Calculated properties

Task: estimate the HISS result for F-decorated O vacancy near the interface of amorphous HfO2 on amorphous In3GaZn2O8 (depth in a-In3GaZn2O8 = 1.2 Å, relative to interface 1) (remark: one site in one model; shallow levels aren't counted).
Answer: lowest-formation-energy charge state across the whole amorphous In3GaZn2O8 band gap 1 e

Q: What does TASK give for O vacancy in the vicinity of the a-In3GaZn2O8/a-Al2O3 interface (site in the amorphous Al2O3 film, 3.2 Å off interface 1, CN = 3 (Al)) (remark: one site in one model; shallow levels aren't counted; a lower structure may be missing)?
A: The lowest-formation-energy charge state across the whole amorphous In3GaZn2O8 band gap is 2 e.